Computed values

| crystal | space group | system | method | VBM depth below vacuum [eV] |
|---|---|---|---|---|
| MgTiN2(11-20) surface | R-3m | 13.5 Å thick | r2SCAN+D3(BJ)-ATM | 4.2 |